{"formula": "AcBr6In2Tl", "sg": "#146", "xc": "r2SCAN+rVV10", "Tl 6s electron count per atom (filled states)": 1.9, "occupied Tl 6s band center relative to the valence band maximum [eV]": -3.98, "Tl 6p electron count per atom (filled states)": 0.8, "In 5s electron count per atom (filled states)": 1.9, "occupied In 5s band center relative to the valence band maximum [eV]": -2.23, "In 5p electron count per atom (filled states)": 0.9}
{"formula": "InPaS5Tl2", "sg": "#36", "xc": "r2SCAN+rVV10", "Tl 6s electron count per atom (filled states)": 1.9, "occupied Tl 6s band center relative to the valence band maximum [eV]": -4.08, "Tl 6p electron count per atom (filled states)": 0.9, "In 5s electron count per atom (filled states)": 0.9, "occupied In 5s band center relative to the valence band maximum [eV]": -6.82, "In 5p electron count per atom (filled states)": 1.5}
{"formula": "Cs2AlPu3O12", "sg": "C2/m", "xc": "r2SCAN+U", "Cs 5p electron count per atom (filled states)": 5.9, "occupied Cs 5p band center relative to the valence band maximum [eV]": -6.69, "Al 3p electron count per atom (filled states)": 0.6, "occupied Al 3p band center relative to the valence band maximum [eV]": -4.42, "Pu 6d electron count per atom (filled states)": 1.6, "occupied Pu 6d band center relative to the valence band maximum [eV]": -3.50}
{"formula": "BaIr5La8", "sg": "#12", "xc": "DFT-r2SCAN", "Ba 5p electron count per atom (filled states)": 6.0, "band center ε_5p − E_F of occupied Ba states [eV]": -14.87, "La 5d electron count per atom (filled states)": 2.1, "band center ε_5d − E_F of occupied La states [eV]": -2.25, "La 4f electron count per atom (filled states)": 0.2, "band center ε_4f − E_F of occupied La states [eV]": -2.27}
{"formula": "KRbSnZn", "sg": "#11", "xc": "DFT-r2SCAN", "Sn 5s electron count per atom (filled states)": 1.7, "occupied Sn 5s band center relative to the valence band maximum [eV]": -6.51, "Sn 5p electron count per atom (filled states)": 4.0, "occupied Sn 5p band center relative to the valence band maximum [eV]": -1.14}
{"formula": "AlC2Cr4Zn", "sg": "#187", "xc": "DFT-r2SCAN", "Cr 3d electron count per atom (filled states)": 5.1, "band center ε_3d − E_F of occupied Cr states [eV]": -2.57, "Zn 3d electron count per atom (filled states)": 10, "band center ε_3d − E_F of occupied Zn states [eV]": -7.25, "Al 3p electron count per atom (filled states)": 2.2, "band center ε_3p − E_F of occupied Al states [eV]": -3.77}
{"formula": "Ge3MnNi2", "sg": "#65", "xc": "DFT-r2SCAN", "Ge 4p electron count per atom (filled states)": 2.9, "band center ε_4p − E_F of occupied Ge states [eV]": -3.92}
{"formula": "Ba2BiO6Ru", "sg": "#225", "xc": "DFT-r2SCAN", "Ru 4d electron count per atom (filled states)": 5.5, "occupied Ru 4d band center relative to the valence band maximum [eV]": -4.53, "O 2p electron count per atom (filled states)": 5.0, "occupied O 2p band center relative to the valence band maximum [eV]": -3.12}